Calculated properties

With SevenNet-0 (machine-learned potential), we obtain for Li2Cd2NP in R3m a lowest optical phonon at the zone centre (negative if imaginary) of 74.67 cm⁻¹. Calculations on CuInSe2 in P3m1 (+2% (0001) biaxial strain) with PBEsol yield a lowest optical phonon at the zone centre (negative if imaginary) of 32.79 cm⁻¹. With MACE-MPA-0 (machine-learned potential), we obtain for Ga2AlN2Sb in P3m1 a lowest optical phonon at the zone centre (negative if imaginary) of 14.49 cm⁻¹. Calculations on GeTiO4 in P-421m (same cell size and shape as HfTiO4) with PBE yield a lowest optical phonon at the zone centre (negative if imaginary) of -212.4 cm⁻¹.